Crystal; Symmetry; Theory; Result
InDy3C; Pm-3m; r2SCAN; "ratio of absorption cross-section to particle volume for a small sphere suspended in water at wavelengths of 400 to 700 nm 11 μm²/μm³; ratio of absorption cross-section to particle volume for a small sphere suspended in water at wavelengths of 700 to 1350 nm 4.6 μm²/μm³"
Pb2B2O5; P1; r2SCAN; "C45 -7.3 GPa; C46 12.5 GPa; C56 1.3 GPa"
C9H13N5O5; P21; r2SCAN+rVV10; ΔH_f -0.36 eV atom⁻¹
GaZnCu2; Pmmn; r2SCAN; "intraband plasma frequency 7.73 eV; RMS Fermi velocity 11.6 ×10⁵ m/s; ρ·λ 9.87 ×10⁻¹⁶ Ω m²; lowest plasma frequency ω_p 7.27 eV; largest principal plasma frequency 8.36 eV; product of resistivity and electron mean free path along the most favourable axis 8.73 ×10⁻¹⁶ Ω m²"
CrFeRb2F6; I4/mmm; r2SCAN+U shifted to the HSE06 gap; "index of refraction at 589 nm for light polarized perpendicular to the c-axis 1.51; refractive index at 589 nm for light polarized along c 1.53"
RuNiSr2O6; P4/mnc; r2SCAN+U; ΔH_f -2.08 eV atom⁻¹
Pd9AgSb2; P4/mmm; r2SCAN; "CIE L* 85; CIE 1976 a* coordinate -1; b* 2; C* 3"
Ga4Pt2Ca3; C2/m; r2SCAN; "Im ε_inter at ħω = 0.5 eV 51; Im ε_inter at ħω = 0.75 eV 33; Im ε_inter at ħω = 1 eV 26; Im ε_inter at ħω = 1.25 eV 25; Im ε_inter at ħω = 1.5 eV 21; Im ε_inter at ħω = 2 eV 14"
PuNiCdO6; C2/c; r2SCAN+U; maximum sphere-projected spin moment 1.26 μ_B
Ca2Cu3Ga4Si; P-4m2; r2SCAN; "Im ε_inter at ħω = 3 eV 14; Im ε_inter at ħω = 5 eV 6.4"
CoFr3F6; P-1; r2SCAN+U; "formation energy relative to the convex hull 0.0 meV per atom; density 6.35 g/cm^3; heat of formation with spin-orbit effects included -2.672 eV atom⁻¹"
Au2SbAs; R-3m; r2SCAN; "wavelength of the dip in reflectivity 490 nm; dip reflectivity R_dip 72 %"